Simulation summary

Formula	Space group	Theory	⟨d<sub>NN</sub>⟩ (Ti site, 8-fold coordination) [Å]
WTi<sub>4</sub>	C2/m	DFT (r2SCAN)	2.826